First-principles data

With DFT (r2SCAN), we obtain for HfZr2TiN4 [Cmmm] a mean atomic volume of 11.4 Å^3/atom. With B3PW91, we obtain for CaMg2P2 [P-3m1] (-2.4% uniaxial deformation along [0001]) a mean atomic volume of 21.3 Å^3/atom. Calculations on Pb6SSe4Te [P3m1] with DFT (LDA) yield a mean atomic volume of 27.4 Å^3/atom. Calculations on Heusler MnCo2Ge (pressure: 10 GPa) with PET-OMat-S (machine-learned potential) yield a mean atomic volume of 11.3 Å^3/atom.